formula; symmetry; case; method; remark; result
hydroxylated bixbyite Y2O3(111) surface with 3.1 bridging OH groups per nm²; -; "surface Y atom (bonded to 6 O, and to O of the adsorbate; 1.2 Å below the adsorbate-free surface's top heavy atom) beside reacted MoO2Cl2 (split into ClMoO2 (on O and Y) and Cl (on Y)), 0.52 nm⁻² coverage"; r2SCAN on r2SCAN+rVV10 geometries; other products may be lower; "Bader charge of Y (ground state) 2.22 e; Bader charge of Y (with the core hole, counting its charge) 2.54 e"
alpha-Al2O3; -; defect pair of aluminum-site carbon and aluminum-site yttrium, charge -1, atom: Y with 7 O at 1.97 to 2.88 Å, part of the defect; r2SCAN meta-GGA; -; Bader charge of Y (ground state) 2.19 e
HfZrO4; Pc; Y on Zr's site next to Y on Zr's site, polar orthorhombic phase, Hf and Zr in alternate (001) planes, charge 0, atom: Y with 8 O at 2.16 to 3.05 Å, part of the defect; r2SCAN meta-GGA; -; Bader charge of Y (ground state) 2.24 e
cubic W; Im-3m; vacancy-mediated yttrium diffusion, W-site substitutional–vacancy pair, vacancy also on the W site; r2SCAN meta-GGA; -; "Bader charge of Y (in the lowest state) 1.36 e; magnetic moment of Y (in the lowest state) 0 μB; relaxation volume (in the lowest state) 2.2 Å³; shortest Y-W distance (in the lowest state) 2.77 Å"